DFT results

## bare (0001)-oriented ruthenium surface, Br atom (bonded to Si) of intact adsorbed SiBr4, at a coverage of 0.99/nm²
r2SCAN on r2SCAN+rVV10 geometries results
remark: at best metastable, as a reacted form is lower
Bader charge of Br (ground state): -0.63 e